Computed values

Task: estimate the r2SCAN+rVV10 result for the band of the Ru-N stretch of NH2 bonded to N and Ru (mixed with the skeletal bend at NH bonded to N and Ru; one mode per cell) at the reacting site after the step O-Ru(EtCp)* + N2H4 → O-Ru(NHNH2)* + EtCpH (earlier: Ru(EtCp)(dmpd) binds at O-H and loses dmpd as Hdmpd; dmpd = 2,4-dimethylpentadienyl) on low-cristobalite SiO2(101) (single-silanol coverage: 4.9 nm⁻²) (computational cell 1.6 nm² in area) (remark: such values missed their lab check in r2SCAN+rVV10; the product may have lower forms; less sure, as it couples to atoms that were held).
Answer: harmonic frequency ω 453 1/cm and harmonic wavenumber with deuterium substituted for hydrogen 417 1/cm